DFT results

Q: What does harmonic transition-state theory on r2SCAN+rVV10//rev-vdW-DF2 give for Co(CH$_2$CHCH$_2$)(CO)$_3$(ads) → Co(CH$_2$CHCH$_2$)(CO)$_2$(ads) + CO(ads) on CoSi(100) (Co/Si termination, Co precoverage 20.5 nm⁻²) (simulation cell of 1.56 nm² in the surface plane) (remark: the same calculation in rev-vdW-DF2 missed its lab check on clean surfaces' barriers; the energy of spin polarization is rev-vdW-DF2's; an adsorbed state may be short-lived; it may split as it lands; the barrier may be far too high, as the top wasn't joined to the reactant; no saddle, as the path falls straight to the products; the slab's lower magnetic state isn't used; may be too fast, as any rise to the separated fragments isn't counted)?
A: The log₁₀ of the forward rate constant k$_f$ (s⁻¹) at 200 °C is 9.0, the log₁₀ of the forward rate constant k$_f$ (s⁻¹) at 300 °C is 9.8 and the log₁₀ of the forward rate constant k$_f$ (s⁻¹) at 400 °C is 10.3.

Q: What does harmonic transition-state theory on optB88-vdW//rev-vdW-DF2 give for Ti(N(CH$_3$)$_2$)2Cl$_2$(ads) → Ti(N(CH$_3$)$_2$)Cl$_2$(ads) + N(CH$_3$)$_2$(ads) on the Si/Ti-terminated Ti$_5$Si$_3$(0001) surface (remark: the same calculation in rev-vdW-DF2 missed its lab check on barriers; the program warned about an electronic state; the barrier may be far too high, as the path may not begin at the reactant's lowest pose; it probably has a faster way to split)?
A: The log₁₀ of the forward rate constant k$_f$ (s⁻¹) at 200 °C is 6.8, the log₁₀ of the forward rate constant k$_f$ (s⁻¹) at 300 °C is 7.8, the log₁₀ of the forward rate constant k$_f$ (s⁻¹) at 400 °C is 8.6, the log10(k$_{rev}$/s⁻¹) at 300 °C, per site at unit coverages is -0.2 and the log10 of the reactive sticking coefficient at 300 °C is 0.0.

Q: What does harmonic transition-state theory on optB88-vdW//rev-vdW-DF2 give for the reaction ZrF* + H* → Zr* + HF* on Al-terminated D023-ZrAl3(110) (remark: the same calculation in rev-vdW-DF2 missed its lab check on barriers; the saddle is only one stage's, and another may be higher; DFT didn't follow the whole path)?
A: The log10 of the forward rate constant in s⁻¹ at 200 °C, per site at unit coverages is -16.4, the log10 of the forward rate constant in s⁻¹ at 300 °C, per site at unit coverages is -11.2, the log10 of the forward rate constant in s⁻¹ at 400 °C, per site at unit coverages is -7.6 and the log10(k$_{rev}$/s⁻¹) at 300 °C, per site at unit coverages is 12.5.

Q: What does harmonic transition-state theory on optB88-vdW//rev-vdW-DF2 give for the reaction Hf(N(CH3)2)3(NH2)* → Hf(N(CH3)2)3(NH)* + H* on Hf/N-terminated HfN(100) (remark: the same calculation in rev-vdW-DF2 missed its lab check on barriers)?
A: The log₁₀ of the forward rate constant k$_f$ (s⁻¹) at 200 °C is 1.7, the log₁₀ of the forward rate constant k$_f$ (s⁻¹) at 300 °C is 3.7, the log₁₀ of the forward rate constant k$_f$ (s⁻¹) at 400 °C is 5.2 and the log10(k$_{rev}$/s⁻¹) at 300 °C, per site at unit coverages is -3.6.

Task: estimate the harmonic transition-state theory on RPBE//rev-vdW-DF2 result for the reaction SiHOC(CH3)(CHC(CH3)(O))* → acac* + SiH* on Rh(100) (acac: acetylacetonate) (remark: the barrier may be too low, as DFT didn't follow the whole path).
Answer: log₁₀ of the forward rate constant k$_f$ (s⁻¹) at 200 °C 10.4, log₁₀ of the forward rate constant k$_f$ (s⁻¹) at 300 °C 10.8, log₁₀ of the forward rate constant k$_f$ (s⁻¹) at 400 °C 11.1 and log10(k$_{rev}$/s⁻¹) at 300 °C, per site at unit coverages 6.3

Task: estimate the harmonic transition-state theory on optB88-vdW//rev-vdW-DF2 result for the decomposition of MoOCl$_4$* to MoCl$_4$* + O* over silicon-terminated tetragonal MoSi$_2$(112) with preadsorbed chlorine (6.5 atoms/nm²) (simulation cell of 1.24 nm² in the surface plane) (remark: the same calculation in rev-vdW-DF2 missed its lab check on clean surfaces' barriers; the surface itself rearranges; the layer rearranges into a higher form than its reference, and a lower one may exist; an adsorbed state may be short-lived; may include a further rebuilding of the surface; the barrier may be far too high, as the top wasn't joined to the reactant; no saddle, as the path falls straight to the products; may be too fast, as any rise to the separated fragments isn't counted).
Answer: log₁₀ of the forward rate constant k$_f$ (s⁻¹) at 200 °C 4.1, log₁₀ of the forward rate constant k$_f$ (s⁻¹) at 300 °C 5.2 and log₁₀ of the forward rate constant k$_f$ (s⁻¹) at 400 °C 6.0

Q: What does harmonic transition-state theory on r2SCAN+rVV10//rev-vdW-DF2 give for the decomposition of SiHCl$_3$* to SiCl$_3$* + H* over silicon-terminated TaSi$_2$(10-12) with preadsorbed chlorine (7.9 atoms/nm²) (simulation cell of 1.53 nm² in the surface plane) (remark: the same calculation in rev-vdW-DF2 missed its lab check on clean surfaces' barriers; the surface itself rearranges; the layer rearranges into a lower form than its reference; counts from the reactant's rearranged layer; the top may be too high, as its layer is in a higher form than the reactant's; may include a further rebuilding of the surface; may be too fast, as any rise to the separated fragments isn't counted)?
A: The log₁₀ of the forward rate constant k$_f$ (s⁻¹) at 200 °C is -6.4, the log₁₀ of the forward rate constant k$_f$ (s⁻¹) at 300 °C is -3.2 and the log₁₀ of the forward rate constant k$_f$ (s⁻¹) at 400 °C is -0.9.

Q: What does harmonic transition-state theory on rev-vdW-DF2 give for the dissociation AlH(Me-amd)* → AlH* + Me-amd* on the Al/Ru-terminated RuAl(110) surface (Me-amd: N,N'-dimethylacetamidinate) (remark: this method missed its lab check on barriers; only an estimate, as no saddle converged)?
A: The log₁₀ of the forward rate constant k$_f$ (s⁻¹) at 200 °C is 0.2, the log₁₀ of the forward rate constant k$_f$ (s⁻¹) at 300 °C is 2.0, the log₁₀ of the forward rate constant k$_f$ (s⁻¹) at 400 °C is 3.3 and the log10(k$_{rev}$/s⁻¹) at 300 °C, per site at unit coverages is 8.9.

Task: estimate the harmonic transition-state theory on RPBE//rev-vdW-DF2 result for the reaction Ir(hfac)(CO)2* → Ir(hfac)(CO)* + CO* on Ir(211) precovered with 1.1 hfac per nm² (1.82 nm² cell, hfac: hexafluoroacetylacetonate) (remark: may be too fast, as any rise to the separated fragments isn't counted).
Answer: log₁₀ of the forward rate constant k$_f$ (s⁻¹) at 200 °C 12.6, log₁₀ of the forward rate constant k$_f$ (s⁻¹) at 300 °C 12.6, log₁₀ of the forward rate constant k$_f$ (s⁻¹) at 400 °C 12.7 and log10 of the reactive sticking coefficient at 300 °C, neglecting site blocking by the layer 0.0

Q: What does harmonic transition-state theory on RPBE//rev-vdW-DF2 give for the surface reaction SiH(CH$_3$)$_3$_ads → Si(CH$_3$)$_3$_ads + H_ads on single-crystal Pt(111) (remark: the path may rise further; it probably has a faster way to split; only an estimate, as no saddle converged; the reactant is unbound in this method, so this means little)?
A: The log₁₀ of the forward rate constant k$_f$ (s⁻¹) at 200 °C is 4.0, the log₁₀ of the forward rate constant k$_f$ (s⁻¹) at 300 °C is 5.3 and the log₁₀ of the forward rate constant k$_f$ (s⁻¹) at 400 °C is 6.2.

Q: What does harmonic transition-state theory on optB88-vdW//rev-vdW-DF2 give for the reaction HCOOH* → HCO* + OH* on Ru(0001) precovered with 2.5 acac per nm² (1.59 nm² cell, acac: acetylacetonate) (remark: the same calculation in rev-vdW-DF2 missed its lab check on clean surfaces' barriers)?
A: The log₁₀ of the forward rate constant k$_f$ (s⁻¹) at 200 °C is 12.8, the log₁₀ of the forward rate constant k$_f$ (s⁻¹) at 300 °C is 12.9 and the log₁₀ of the forward rate constant k$_f$ (s⁻¹) at 400 °C is 13.0.

Q: What does harmonic transition-state theory on rev-vdW-DF2 give for CH$_3$OH(a) → CH$_3$(a) + OH(a) on Mo(321) precovered with 3.6 × 10¹⁴ N(CH$_3$)$_2$/cm² (simulation cell of 1.11 nm² in the surface plane) (remark: this method missed its lab check on clean surfaces' barriers)?
A: The log₁₀ of the forward rate constant k$_f$ (s⁻¹) at 200 °C is 6.2, the log₁₀ of the forward rate constant k$_f$ (s⁻¹) at 300 °C is 7.4, the log₁₀ of the forward rate constant k$_f$ (s⁻¹) at 400 °C is 8.3, the log10(k$_{rev}$/s⁻¹) at 300 °C, per site at unit coverages is -12.5 and the log10 of the reactive sticking coefficient at 300 °C, neglecting site blocking by the layer is -6.7.

Task: estimate the harmonic transition-state theory on rev-vdW-DF2 result for Si$_3$H$_8$* → SiH$_3$SiH$_2$* + SiH$_3$* on C54-TiSi$_2$(111) (Si-terminated) with 1.7 C$_6$H$_6$/nm² preadsorbed (simulation cell of 1.82 nm² in the surface plane) (remark: this method missed its lab check on clean surfaces' barriers; a pose with a barely broken bond is lower; an adsorbed state may be short-lived; it may split as it lands).
Answer: log₁₀ of the forward rate constant k$_f$ (s⁻¹) at 200 °C 5.8, log₁₀ of the forward rate constant k$_f$ (s⁻¹) at 300 °C 6.7 and log₁₀ of the forward rate constant k$_f$ (s⁻¹) at 400 °C 7.4

Q: What does harmonic transition-state theory on RPBE//rev-vdW-DF2 give for the reaction Ni(cyclo[CCHCHCHCH])(Cp)* → Ni(Cp)* + cyclo[CCHCHCHCH]* on Al-terminated Ni2Al3(10-11) (remark: the barrier may be too low, as DFT didn't follow the whole path)?
A: The log₁₀ of the forward rate constant k$_f$ (s⁻¹) at 200 °C is 10.6, the log₁₀ of the forward rate constant k$_f$ (s⁻¹) at 300 °C is 11.2, the log₁₀ of the forward rate constant k$_f$ (s⁻¹) at 400 °C is 11.6 and the log10(k$_{rev}$/s⁻¹) at 300 °C, per site at unit coverages is 2.7.

Q: What does harmonic transition-state theory on RPBE//rev-vdW-DF2 give for the Si$_2$Cl$_6$* → 2SiCl$_3$* step on Si-terminated NbSi$_2$(10-12) + 7.8 Cl/nm² (simulation cell of 1.53 nm² in the surface plane) (remark: the surface itself rearranges; the layer rearranges into a lower form than its reference; counts from the reactant's rearranged layer; the top may be too high, as its layer is in a higher form than the reactant's; only an estimate, as no saddle converged; may be too fast, as any rise to the separated fragments isn't counted; the reactant is unbound in this method, so this means little)?
A: The log₁₀ of the forward rate constant k$_f$ (s⁻¹) at 200 °C is -46.7, the log₁₀ of the forward rate constant k$_f$ (s⁻¹) at 300 °C is -36.1 and the log₁₀ of the forward rate constant k$_f$ (s⁻¹) at 400 °C is -28.6.

Q: What does harmonic transition-state theory on RPBE//rev-vdW-DF2 give for the reaction Al(N(CH3)2)2* → Al(N(CH3)2)* + N(CH3)2* on Al/Cu-terminated θ-CuAl2(101) (remark: the surface itself rearranges)?
A: The log₁₀ of the forward rate constant k$_f$ (s⁻¹) at 200 °C is 11.3, the log₁₀ of the forward rate constant k$_f$ (s⁻¹) at 300 °C is 11.6, the log₁₀ of the forward rate constant k$_f$ (s⁻¹) at 400 °C is 11.9 and the log10(k$_{rev}$/s⁻¹) at 300 °C, per site at unit coverages is 9.7.